Task: estimate the ωB97M-V//r2SCAN+rVV10 result for the reaction O-H* + HfCp(NMe2)3 → O-Hf(NMe2)3* + CpH (first ligand exchange) on hydroxylated (101) surface of α-cristobalite SiO₂, 4.9 OH nm⁻², all single silanols (1.63 nm² simulation cell) (remark: r2SCAN+rVV10 missed its lab check on barriers; a higher saddle may lie on the way).
Answer: barrier height referenced to the adsorbed state 1.08 eV and apparent barrier referenced to separated reactants -0.02 eV

Q: What does rev-vdW-DF2//r2SCAN+rVV10 give for the etch step (*Si)2(*SiF)SiF + HF(g) → (*Si)(*SiF)SiF2 + *SiH (HF breaking the Si-Si back bond; biaxially strained by +2%) on (2×1)-reconstructed Si(100) surface with each dimer atom capped by a single F (lateral cell size: 1.23 nm²) (remark: r2SCAN+rVV10 missed its lab check on barriers)?
A: The E_act (adsorbed reactants → TS) is 1.44 eV, the ΔE‡ measured from the separated reactants is 1.08 eV and the backward activation energy Ea,b is 1.81 eV.